Calculated properties

ZrSn2S3Se3 (space group P3m1) was studied in vdW-DF (remark: doubtful: the gap is so narrow that the bands may be inverted), where its hole effective mass (harmonic mean over directions) equals 0.270 mₑ.
barium palladium oxide (BaPdO3) (space group C2/m) was studied in PBEsol (remark: doubtful), where its hole effective mass (harmonic mean over directions) equals 2.256 mₑ.
cesium lead aluminum chloride (CsPbAlCl6) (space group P312) was studied in TASK (remark: doubtful), where its hole effective mass (harmonic mean over directions) equals 6.937 mₑ.
Rb4H4TeSSe2 (space group Cm) was studied in r2SCAN, where its hole effective mass (harmonic mean over directions) equals 0.998 mₑ.
Within r2SCAN, silver scandium tin oxide (AgScSnO4) (space group I-4) (remark: doubtful) is found to have a hole effective mass (harmonic mean over directions) of 4.501 mₑ.
Within PBEsol, zinc aluminum tin nitride (ZnAl2SnN4) (space group I-4) is found to have a hole effective mass (harmonic mean over directions) of 0.515 mₑ, a modulus of rigidity (Hill average) of 91.41 GPa, a polycrystalline Young's modulus (Hill) of 233.6 GPa, an elastic stiffness c11 of 245.2 GPa and an elastic stiffness c12 of 143.1 GPa.
Within LDA, magnesium indium chloride (MgIn2Cl4) (space group C2/m) is found to have a hole effective mass (harmonic mean over directions) of 1.200 mₑ.
Within MGGAC, ordered Mg0.25Cd0.25Hg0.5S (space group Cm) is found to have a hole effective mass (harmonic mean over directions) of 0.389 mₑ.